Q: What does HSE06 ΔSCF on r2SCAN geometries give for an O atom (of a hydroxyl; neighbours Zn at 2.08 Å (which has 4 O), In at 2.22 Å (6 O), Zn at 2.26 Å (5 O); H at 0.969 Å; 0.97 Å from the defect) at interstitial H (charge -1; as a hydroxyl; nearest metals Zn at 2.4 Å, Zn at 2.5 Å, In at 2.6 Å, Zn at 3.0 Å and Ga at 3.4 Å) in amorphous InGaZnO4 (remark: a learned potential made the glass; metals trap two of the electrons, and in HSE06 such forms are almost never as stable as charge +1; without the cell's charged background, about 0.2 eV higher per unit of positive charge)?
A: The O 1s core-level binding energy shift relative to the O average in the defect-free film is 1.14 eV.

Task: estimate the HSE06 ΔSCF on r2SCAN+rVV10 geometries result for an F atom (bonded to C of the surface) of reacted ClF3 (split into CH3Cl (with CH3 from the slab, with no bond to the surface), CH3F (with CH3 from the slab, with no bond to the surface) and 2 × F (on Si)) on (101) surface of α-cristobalite SiO2 bearing 2.4 trimethylsiloxy and 2.4 OH groups per square nanometer (0.61 nm⁻² coverage) (remark: its lab check passed, but had no case like this; one of several forms of this termination; other products may be lower).
Answer: binding energy Eb of the fluorine 1s level with respect to the vacuum level of the surface without adsorbates (calibrated to one measured line) 691.55 eV